DFT results

Calculations on the (001) surface of Pt2NiCu3 [I41/amd] (16.5 Å film) with optPBE-vdW (remark: doubtful: it includes the strain energy of another functional's geometry) yield an E_surf of 1.73 J/m^2.